Calculated properties

Compound & Symmetry & Method & Remark & Mixing energy relative to NbCo2 and WCo2 in the Fd-3m structure [meV atom⁻¹] \\
\hline
cubic intermetallic Nb7WCo16 & P-43m, No. 215 & SevenNet-l3i5 (machine-learned potential) & doubtful: the cell and its end members may not have kept one structure & 9.744 \\